r2SCAN+rVV10 gives the Rh/o-Hf0.5Zr0.5O2/Rh stack in short circuit ((001)-oriented Pca2_1 film, (110)-oriented metal) (8 cation planes thick, ordered alloy, fcc Rh strained to fit the film, abrupt single-domain model, polarization counted from cubic fluorite, polarized from bottom to top, with one O moved from the film's outermost layer into the electrode at the bottom interface, one per 79 Å², neutral cell) (remark: not checked against measurements; the moved atom left the layer that it was put in) a distance between the vacant site and its nearest Zr neighbour in the relaxed structure of 2.27 Å, a distance between the vacant site and its nearest Rh neighbour in the relaxed structure of 2.17 Å, a distance between the vacant site and its nearest O neighbour in the relaxed structure of 2.46 Å, a distance between the vacant site and its nearest Hf neighbour in the relaxed structure of 2.39 Å, a distance from the moved O to the nearest Rh (after relaxation) of 1.89 Å and a distance from the moved O to the nearest O (after relaxation) of 2.63 Å.